DFT results

According to MACE-MPA-0+D3(BJ) (machine-learned potential), a neutral He interstitial in Ga5N2As3 (Cm) (30-atom cell, from the pure elements) has a formation energy of 0.30 eV.
At the MACE-MPA-0 (machine-learned potential) level, an Al_B× center (4-fold site) in GaAlB₂N₄ (P3m1) (vs. pure elements, 32 atoms/cell) shows a formation energy of -0.80 eV.
According to LDA, a Liᵢ× center in 1T-HfS₂ (Hf-rich chemical potentials, 27 atoms per supercell, biaxial ε∥ = -1% in (0001)) has a formation energy of -1.84 eV.
According to r2SCAN, a neutral S vacancy in a sheet of TiSSe (36-atom cell, from the pure elements) (remark: doubtful: it includes the strain energy of another functional's geometry) has a formation energy of 2.16 eV.